First-principles data

When tetragonal HfZr2CN2 (I4mm) is calculated with GGA-PBE (remark: without LO-TO splitting), the top optical phonon is 554 cm-1.
We ran r²SCAN on a (110)-oriented surface of orthorhombic TiGeSi (Fdd2) (slab thickness = 8.5 Å) and found that its work function is 4.28 eV.
We ran GGA-PBE on a neutral Cd vacancy defect (VCd) (next to 4 S) in orthorhombic Cd4S3Se (Pmm2) (32-atom supercell, elemental reference states) and found that its defect formation energy is 3.95 eV.
When a (111)-oriented surface of Cu3Au-type Ni3Pt (slab thickness = 8.4 Å) is calculated with revPBE, the density of states within about 0.2 eV of the Fermi level is 1.635 states/eV per atom, the spin polarisation near the Fermi level is -77.43 % and the largest spin moment on one atom is 0.826 μB.
When a (001)-oriented surface of pyrite-type OsS2 (slab thickness = 11.3 Å) is calculated with GGA-PBE, the surface energy is 1.33 J/m2.
We ran r²SCAN+rVV10 on a (110)-oriented surface of tetragonal Ru2PtNi2Al5 (P4/mmm) (slab thickness = 8.5 Å) (remark: doubtful: it includes the strain energy of another functional's geometry) and found that its surface energy is 2.09 J/m2.
When a neutral Si vacancy defect (VSi) (site 3 of 4) in monoclinic GeSi4 (C2/m) (30-atom supercell) is calculated with GGA-PBE (remark: doubtful: a label or description may not fit the structure that was computed), the net spin moment of the cell is 0.107 μB and the largest spin moment on one atom is 0.009 μB.
When monoclinic AlIn5Ga2Te3Se5 (Pm) is calculated with r²SCAN+D3(BJ), the hole mass (harmonic mean over directions) is 0.260 m_e and the energy of mixing from In6Ga2Te3Se5 and Al6Ga2Te3Se5 in the Pm structure is 3.461 meV/atom.